First-principles data

With DD-PBE0 on HSE06 geometries, we obtain for the (v$_{\mathrm{C}}$–Al$_{\mathrm{C}}$) defect complex in carbon (space group Fd$\bar{3}$m) (charge 0, spin 1/2, about Cs symmetry, nucleus: C with 3 C at 1.50 to 1.52 Å and 1 Al at 2.02 Å, 3.0 Å from the atom with the most spin, mean of 2 alike) a ¹³C isotropic hyperfine parameter a$_{iso}$ of -14.3 MHz, a b(¹³C) (where A∥ = a + 2b) of -7.17 MHz and a Voronoi atomic spin population ρ of -0.060 electrons.